Simulation summary

gas-phase ion-pair formation e⁻ + TiCl(OMe)2 → TiCl(OMe)⁺ + OCH3⁻ + e⁻ / B2GP-PLYP-D3(BJ)//ωB97X-D3(BJ) (remark: not checked against measurements) / thermodynamic threshold energy at 0 K 10.26 eV
electron ionization of gaseous GaCl₃(NH₃) with neutral loss of GaCl₃ to leave NH₃⁺ and 2 free electrons / r2SCAN-D4//ωB97X-D3(BJ) (remark: not checked against measurements) / thermodynamic threshold energy at 0 K 11.25 eV